## electron-impact ion-pair formation from gas-phase Pt(CO)₂(NH₃) producing Pt(CO)₂⁻ and NH₃⁺
B2GP-PLYP-D3(BJ)//ωB97X-D3(BJ) results
remark: not checked against measurements
thermodynamic threshold (T = 0 K): 9.67 eV

## the gas-phase dissociative ionization e⁻ + SnH3(OMe) → SnH2(OMe)⁺ + H + 2 e⁻
r2SCAN-D4//ωB97X-D3(BJ) results
remark: not checked against measurements
thermodynamic threshold (T = 0 K): 10.39 eV

## gas-phase dissociative electron attachment e⁻ + MoO2Cl2(OMe2) → MoO2Cl(OMe2)⁻ (as loosely held pieces) + Cl
ωB97M-V//ωB97X-D3(BJ) results
remark: not checked against measurements; a ground state's spin is unsure
thermodynamic threshold (T = 0 K): 1.77 eV

## electron-attachment-induced cleavage of vapor-phase AlH₂(SH) into neutral AlH(SH) and the atomic hydrogen anion
PBE0-D3(BJ)//ωB97X-D3(BJ) results
remark: not checked against measurements
thermodynamic threshold (T = 0 K): 2.76 eV

## gas-phase electron-impact dissociative ionization InH(OH) + e⁻ → OH⁺ + InH + 2e⁻
r2SCAN-D4//ωB97X-D3(BJ) results
remark: not checked against measurements
thermodynamic threshold (T = 0 K): 15.56 eV

## gas-phase dissociative ionization e⁻ + SnMe2Et → SnMe2 + C2H5⁺ + 2 e⁻
r2SCAN-D4//ωB97X-D3(BJ) results
remark: not checked against measurements
thermodynamic threshold (T = 0 K): 9.69 eV

## gas-phase dissociative ionization e⁻ + MoCl(OEt) → MoCl⁺ + OEt + 2 e⁻
CCSD(T)//ωB97X-D3(BJ) results
remark: not checked against measurements; a structure keeps a stray imaginary mode
thermodynamic threshold (T = 0 K): 11.83 eV

## the gas-phase dissociative ionization e⁻ + ZnMe(OSiMe3) → ZnMe⁺ + OSiMe3 + 2 e⁻
ωB97M-V//ωB97X-D3(BJ) results
remark: not checked against measurements
thermodynamic threshold (T = 0 K): 11.85 eV